Computed values

| formula | space group | system | method | remark | result |
|---|---|---|---|---|---|
| LaTiIr | No. 129 | 193Ir Mössbauer parameters | DFT-r2SCAN | - | Ir quadrupole splitting 2.35 mm/s; Vzz(Ir) 15.2 ×10²¹ V/m²; η of the EFG at Ir 0.00 |
| orthorhombic Zr₃AlN (010)/tetragonal NbAs (001) | - | - | r²SCAN+rVV10 | the work of separation and contact potential missed their lab checks | work of separation 3.22 J m⁻²; work function difference (Zr₃AlN minus NbAs) -0.41 eV |
| Ba₃Sc₄O₉ | No. 166 | Mg incorporated on the Sc sublattice, site 6c at 0 0 0.28, in the growth that favours it most | r²SCAN with HSE06 band edges | - | E_f(q = 0, EF = E_VBM) 1.28 eV; E_f(q = -1, EF = E_VBM) 2.08 eV |
| MnIrPt₆ | No. 12 | - | r²SCAN with spin–orbit coupling | - | E_MAE 2.8 meV per magnetic atom |